Calculations on BuNH2 adsorbed on Ru(0001), with a quarter layer of O in hcp hollows (2×2) (intact molecule, surface coverage 0.99 nm^-2) with r2SCAN+rVV10 yield a minimum N-Ru distance between adsorbate N and surface Ru of 2.22 Å, a N-H(ads)···O hydrogen bond length (shortest, H···O) of 2.26 Å, a maximum adsorption-induced C–N bond length change of 0.028 Å and a maximum change in C–C bond length upon adsorption of -0.012 Å.